compound  space group  case  theory  remark  result
GeIn₂S₂Te₂  Pmm2, orthorhombic  at 0.5 GPa  PET-OMAD-S (machine-learned potential)  -  volume 24.9 Å³/atom
SrCu2Se2  C2/c  -  r²SCAN  doubtful  hole mass (harmonic mean over directions) 0.553 m_e